Formula; Space group; Case; Functional; Remark; Result
monoclinic hafnium dioxide; P2_1/c; missing O atom complexed with Mg on the Hf site (v_O–Mg_Hf), O sublattice position coordinated by 3 Hf atoms, mean separation 2.08 Å, total spin magnetization 0 μB (charge state +2), 1 μB (charge state +1); DD-r2SCAN; "one charge is never the lowest (negative U); the host also self-traps holes; such values missed their lab check"; vertical photoionization energy for hole emission from charge state +2 5.67 eV
(0001) face of beta-Si3N4 carrying 6.0 NH2 and 6.0 NH groups per square nanometer; -; "etch step (*N)2(*NH)SiF + HF(g) + H2O(g) → (*N)2SiF2···*NH2 + H2O(g) (HF adding across the Si-N back bond (to *NH), with H2O as the proton's relay; biaxially strained by -2%), 1.44 nm² supercell"; HSE06-D3(BJ)//r2SCAN+rVV10; -; "calculated thin-slab energy gap before the reaction step, taking surface states into account 4.23 eV; highest occupied orbital energy of the initial slab on the absolute vacuum scale -4.98 eV; vacuum-referenced lowest unoccupied eigenvalue of the slab prior to the step -0.75 eV"
W/o-ZrO2/W stack in short circuit ((001)-oriented Pca2_1 film, (110)-oriented metal); -; 8 cation planes thick, bcc W strained to fit the film, abrupt single-domain model, polarization counted from cubic fluorite, with 1/2 O added for each outermost cation at its top interface, polarized away from the top interface; PBEsol on r2SCAN+rVV10 geometries; not checked against measurements; through-thickness electric field in the film (positive along P, negative against it) 2.1 MV/cm
diamond(100)-(2×1), with one H on each dimer atom, after adsorbing 1.0 O per nm²; -; removal of one surface atom as CO(g), 1.01 nm² cell; r2SCAN+rVV10; "not checked against measurements; a rebuilt layer, which a real surface needn't reach; an upper bound"; ΔE_rem (minimum over sites found, any ligands supplied by the surface) 4.24 eV
decomposition of SiH3N(CH3)2* into SiH2N(CH3)2* and H* over Si-terminated C54 TiSi2(111) with CH3 preadsorbed at 8.8 × 10¹⁴ cm⁻²; -; 1.36 nm² surface supercell; rev-vdW-DF2; "this method missed its lab check on clean surfaces' barriers; the barrier may be far too high, as the path may not begin at the reactant's lowest pose; the surface itself rearranges; the layer rearranges into a higher form than its reference, and a lower one may exist; may include a further rebuilding of the surface"; ETS − E(gas-phase reactant) 0.72 eV
adsorbate-free Co(0001) surface; -; ordered monolayer of the thiol C6H5F9S (R-SH → RS* + ½ H2, R = 1H,1H,2H,2H-perfluorohexyl), 3.81 × 10¹⁴ molecules/cm², 2 per cell; r2SCAN+rVV10 on rev-vdW-DF2 geometries; "this kind of calculation missed its lab check; such changes were mostly too negative"; overlayer-induced change in work function ΔW 0.30 eV
zinc-blende cadmium(II) sulfide; F-43m; vanadium on the Cd site; DFT (r2SCAN); -; "Bader charge on V for defect charge state q = +2 1.64 e; Bader charge on V for defect charge state q = +1 1.55 e; Bader charge on V for defect charge state q = 0 1.35 e"
monoclinic zirconium oxide; P2_1/c; Y on the Zr site complexed with N on the O site (Y_Zr–N_O), charge +3, spin 1/2, on the O site with 3 Zr at a mean 2.09 Å, about C1 symmetry, nucleus: Zr with 6 O at 2.07 to 2.20 Å and 1 N at 2.42 Å, 2.42 Å from the atom with the most spin; PBEsol on HSE06 geometries; the isotropic part lacks core polarization; anisotropic component (A∥ − A_iso)/2 of the ⁹¹Zr hyperfine tensor 0.51 MHz